Simulation summary

According to PBEsol on r2SCAN geometries, interstitial O (2.6 Å into the electrode from the electrode's outer plane that the polarization points towards; nearest its centre are O at 0.0 Å, Ti at 1.9 Å and Ti at 1.9 Å) in a stack of orthorhombic Hf$_{0.5}$Zr$_{0.5}$O$_{2}$ sandwiched between two TiN(111) electrodes (remark: atoms' shifts narrowly missed their lab check; one small model of the interface; a lower structure may be missing; the stack's own moments are left out) has a change in initial-state Ti 2p binding energy caused by the defect at one atom 3.2 Å from its centre of 0.00 eV, a change in initial-state Ti 2p binding energy caused by the defect at one atom 3.3 Å from its centre of -0.20 eV, a mean initial-state N 1s core-electron binding energy shift (ΔCEBE) induced by the defect on 2 atoms lying 3.3 Å from its centre of 0.06 eV, a change in initial-state Ti 2p binding energy caused by the defect at one atom 3.4 Å from its centre of -0.11 eV and a mean initial-state N 1s core-electron binding energy shift (ΔCEBE) induced by the defect on 3 atoms lying 3.4 Å from its centre of 0.02 eV.
According to DFT-r2SCAN, interstitial S diffusion in TiAl$_{3}$ (titanium trialuminide) in I4/mmm (transition state (highest barrier) for (001) in-plane diffusion, S surrounded by 5 Al and 2 Ti, host Al off its lattice positions) has a minimum S-Al distance of 2.12 angstrom, a minimum S-Ti distance of 2.18 angstrom, a d(S–V_Al) with the vacancy at the nearest ideal Al site of 1.07 angstrom and a S jump distance of 1.42 angstrom.